Calculated properties

With r²SCAN+rVV10 with HSE06 band edges, we obtain for P-3m1 SnS2(0001) on Cmc21 Ag2GeS3(100) a VBM of SnS2 relative to Ag2GeS3 of -1.19 eV and a CBM of SnS2 relative to Ag2GeS3 of -0.527 eV.
With r²SCAN+rVV10 with HSE06 band edges, we obtain for the cubic rubidium fluoride (100)/cubic sodium chloride (100) heterointerface, fit 2 a VBM of RbF relative to NaCl of -0.711 eV and a CBM of RbF relative to NaCl of 0.346 eV.
Calculations on the trigonal calcium iodide (0001)/tetragonal germanium dioxide (101) heterointerface with r²SCAN+rVV10 with HSE06 band edges yield a VBM of CaI2 relative to GeO2 of 1.76 eV and a CBM of CaI2 relative to GeO2 of 2.28 eV.
Calculations on the tetragonal lutetium orthovanadate (100)/cubic hafnium oxide (111) heterointerface with r²SCAN+rVV10 with HSE06 band edges yield a VBM of LuVO4 relative to HfO2 of -0.394 eV and a CBM of LuVO4 relative to HfO2 of -1.40 eV.